Calculated properties

formula & space group & system & functional & remark & result \\
\hline
amorphous ternary oxide containing indium and gallium in a mole ratio of 3 to 1 & - & In atom (with a share of the trapped electrons; neighbours O at 2.18, 2.24, 2.29 and 2.33 Å; nearest metal In at 3.00 Å; 2.67 Å from the defect) at an O vacancy holding one H (charge -1; as H on metal; the missing O was bonded to 3 In and 1 Ga; nearest metals In at 2.1 Å, In at 2.2 Å, Ga at 2.5 Å, In at 2.7 Å and In at 3.6 Å) & HSE06 ΔSCF on r2SCAN geometries & not checked against measurements; a learned potential made the glass; it may ionize in a larger cell; metals trap two of the electrons, and in HSE06 such forms are almost never as stable as charge +1; without the cell's charged background, about 0.2 eV higher per unit of positive charge & core-level In 3d binding-energy shift (relative to its element's mean in the defect-free film) -0.78 eV \\
aluminum nitride & - & Ga–Zn complex (GaAl–ZnAl), charge 0, spin 1/2, about Cs symmetry, nucleus: N with 4 Al at 1.89 to 1.90 Å, 2.92 Å from the atom with the most spin, mean of 2 alike & PBEsol on HSE06 geometries & - & isotropic ¹⁴N hyperfine coupling a 1.56 MHz; axial ¹⁴N hyperfine coupling b (A∥ = a + 2b) 2.45 MHz; quadrupole coupling eQVzz/h of ¹⁴N 0.26 MHz; net spin on the atom (in its Voronoi cell) 0.046 electrons \\
wurtzite GaN & P63mc & Mn on Ga's site next to Zn on Ga's site, charge -1, spin 2, about Cs symmetry, nucleus: Ga with 4 N at 1.91 to 1.96 Å, 3.17 Å from the atom with the most spin, mean of 2 alike & HSE06 & - & quadrupole coupling eQVzz/h of ⁶⁹Ga -7.85 MHz; field-gradient asymmetry η 0.43; net spin on the atom (in its Voronoi cell) 0.013 electrons; net s spin on the atom (in its PAW sphere) 0.005 electrons; net p spin on the atom (in its PAW sphere) 0.010 electrons \\
the aqueous cleavage of the Si-O bond of Si(OH)3-OC(O)CH3 (a cluster model of deposited SiO2) by acid hydrolysis with H3O⁺ & - & 3 further explicit waters, etchant at 1 mol/L, associative path & PBE0-D3(BJ)/SMD//B3LYP-D4 & this method missed its lab check; the change with temperature is unreliable; probably too high, as the hydronium must stay beside the bond & log10 of the Eyring rate per bond in s⁻¹ (80 °C, 1 mol/L of etchant) 2.2; log10 of the Eyring rate per bond in s⁻¹ (160 °C, 1 mol/L of etchant) 2.1 \\
bare Cu(111) & - & Si atom (in a molecule with no bond to the surface; bonded to C and 3 Cl) of intact adsorbed Si(nPr)Cl3, coverage 1.14 per nm² & r2SCAN+rVV10 & at best metastable, as a reacted form is lower & bond length Si-C 1.84 Å; shortest bond length Si-Cl 2.04 Å; longest bond length Si-Cl 2.06 Å; height above the adsorbate-free surface's top heavy atom 3.8 Å \\
magnesium oxide & - & Rh-for-Mg substitution (RhMg), charge +2, spin 1/2, about D4h symmetry, nucleus: Rh with 6 O at 1.99 to 2.04 Å, part of the defect and with the most spin & DD-PBE0 on HSE06 geometries & transition-metal guests' couplings missed their lab check; the orbital term is left out, and may be large & isotropic ¹⁰³Rh hyperfine coupling a 49.8 MHz; axial ¹⁰³Rh hyperfine coupling b (A∥ = a + 2b) 26.2 MHz \\
amorphous ternary oxide containing indium and zinc in a mole ratio of 5 to 1 & - & In atom (bonded to 5 O; to 6 O without the defect; 2.47 Å from the defect) at an O vacancy holding one H (charge +1; as H on metal; the missing O was bonded to 2 In and 1 Zn; nearest metals Zn at 1.9 Å, In at 2.2 Å, In at 2.5 Å, Zn at 3.2 Å and In at 3.2 Å) & LAK on r2SCAN geometries & such values missed their lab check, which had only other elements; a learned potential made the glass & quadrupole coupling C_Q of ¹¹⁵In -273 MHz \\
initially bare W(110), then modified (added O: 7.1 per nm²) & - & recoil ejection of W from the surface, kick along the outward normal to the W atom, which has 10 W-W and 2 W-O bonds to the surface and lies 1.15 Å below the highest atom, 0.85 nm² cell at 0 K, one trajectory after a recoil of 14.09 eV & r2SCAN molecular dynamics & - & kinetic energy of the W along the normal (at 140.06 fs) 1.61 eV; kinetic energy of the W along the normal (at 182.01 fs) 1.11 eV; kinetic energy of the W along the normal (at 232.31 fs) 0.84 eV; kinetic energy of the W along the normal (at 286.3 fs) 0.73 eV \\
hydroxyl-covered α-Al₂O₃(0001) surface bearing 15.3 bridging OH groups nm⁻² & - & reaction O-H* + (O)2BCl* → (O)3B* + HCl (later ligand exchange; following O-H* + BCl3 → O-BCl2* + HCl and then O-H* + O-BCl2* → (O)2BCl* + HCl; the grafted B is bonded to two O and one OH of the surface), 1.37 nm² cell & ωB97M-V//r2SCAN+rVV10 & r2SCAN+rVV10 missed its lab check on barriers & activation barrier 0.25 eV; reverse barrier (from the adsorbed products) 0.36 eV; overall barrier (largest rise from any state to a later one, desorption included) 0.44 eV \\
cobalt disilicide & Fm-3m, cubic & Ni randomly substituted for Co, 25.1 per 100 lattice sites, or 75% of the Co sites & PBEsol & - & density of states at the Fermi level 0.24 states/(eV atom) \\
a-InGaZnO₄ (low density, 5.53 g/cc) & - & In atom (bonded to 6 O; 3.60 Å from the defect) at an O vacancy holding two H (charge 0; as two H on metals; the missing O was bonded to 3 In and 1 Ga; nearest metals Ga at 1.9 Å, In at 2.3 Å, In at 2.4 Å, In at 2.8 Å and Zn at 3.3 Å) & r2SCAN & such values missed their lab check, which had only other elements; a learned potential made the glass; includes a lasting rearrangement of the glass; the sign means little, as η is near 1 & quadrupole coupling C_Q of ¹¹⁵In 217 MHz; field-gradient asymmetry η 0.99 \\
tungsten disilicide & I4/mmm, tetragonal & single additional Cd atom, having taken the site of one Si, which it pushed off & r2SCAN & - & magnetic moment of Cd 0 μB; relaxation volume 26.7 Å³; shortest Cd-Si distance 2.51 Å; shortest Cd-W distance 2.70 Å \\
breaking of the Al-O bond by HF(aq) in aluminum silicate modeled as the cluster Al(OH)₂(H₂O)-OSi(OH)₃ & - & 3 further explicit waters, etchant at 1 mol/L, a path on which the metal first binds the new group & LC-ωPBE-D3(BJ)/SMD//B3LYP-D4 & this method missed its lab check; includes the metal's uptake of water; the metal may hold too few waters; forms with a further bridge, which can be much lower, were left out & Gibbs energy of the reactant complex relative to the separated reactants (25 °C) -15.3 kJ/mol; Gibbs energy of the second transition state relative to the separated reactants (H transfer, 25 °C) -18.6 kJ/mol \\
germanium & - & Fe interstitial defect (Feᵢ), at the measured lattice, charge +1, spin 3/2, about C3v symmetry, nucleus: Ge with 4 Ge at 2.45 to 2.53 Å and 1 Fe at 2.79 Å, 2.79 Å from the atom with the most spin, mean of 3 alike & PBEsol on HSE06 geometries & the isotropic part lacks core polarization & isotropic ⁷³Ge hyperfine coupling a -3.83 MHz; axial ⁷³Ge hyperfine coupling b (A∥ = a + 2b) -0.52 MHz \\
indium nitride & - & Pt interstitial defect (Ptᵢ) & DD-RSH-CAM & an unsure finite-size correction; a lower state may be missing; this method missed its lab check on levels & zero phonon line (electron capture at charge +2) 0.34 eV; relaxation energy (electron capture at charge +2) 0.88 eV; mean phonon energy (electron capture at charge +2) 53 meV; classical barrier to nonradiative capture (electron capture at charge +2) 0.08 eV \\
aqueous cleavage of the Si-Ge bond of SiH2-Ge on an edge of a ten-atom cage cut from silicon and capped with H, as on a (100) face, with Si elsewhere (a cluster model of SiGe) by HF2⁻ & - & 3 further explicit waters, etchant at 1 mol/L, associative path & LC-ωPBE-D3(BJ)/SMD//B3LYP-D4 & this method missed its lab check & Gibbs energy of the reactant complex relative to the separated reactants (25 °C) 27.0 kJ/mol; Gibbs energy of the first transition state relative to the separated reactants (Si-F forms, 25 °C) 67.7 kJ/mol; Gibbs energy of the first intermediate relative to the separated reactants (adduct, 25 °C) 60.2 kJ/mol; Gibbs energy of the second intermediate relative to the separated reactants (with the bond broken and a new group on the center, 25 °C) 87.5 kJ/mol; Gibbs energy of the third transition state relative to the separated reactants (H transfer, 25 °C) 80.5 kJ/mol; Gibbs energy of the product complex relative to the separated reactants (25 °C) -13.8 kJ/mol \\